Calculated properties

Compound; Space group; Case; Method; Ionization energy [eV]
orthorhombic Ta2O5(110); Cmmm, no. 65; slab thickness = 7.4 Å; PBEsol; 6.66
monoclinic NbVO5(010); Cm, no. 8; slab thickness = 9.2 Å; r²SCAN+rVV10; 6.99
GeSi2C2Sn; P3m1; (11-20) surface, 7.1 Å film; PBE+D3; 4.20
CdSnCl4; -; sheet; PBEsol; 6.86